Computed values

Within HSE06, silver-site strontium in Ag2HgSnSe4 [Pmn21, orthorhombic] is found to have a (+/0) thermodynamic transition level above the valence band edge of 0.47 eV and a (+/0) thermodynamic transition level below the conduction band edge of 0.00 eV.